Computed values

formula	system	theory	remark	isotropic hyperfine constant a(²⁹Si) [MHz]	²⁹Si anisotropic hyperfine parameter b (with A∥ = a + 2b) [MHz]
silicon	indium at a substitutional site complexed with iron in an interstitial position, charge +1, spin 2, about Cs symmetry, nucleus: Si with 4 Si at 2.34 to 2.40 Å and 1 Fe at 2.84 Å, 2.84 Å from the atom with the most spin, mean of 2 alike	HSE06	the isotropic part lacks core polarization	-4.03	-0.64